Calculated properties

rev-vdW-DF2 gives cyclo[CCHCH2CHCHCHCH2CH] adsorbed on Rh(111) a minimum bond length from adsorbed-species carbon to surface rhodium of 2.06 Å and a max. C-C bond length (adsorbate) of 1.53 Å.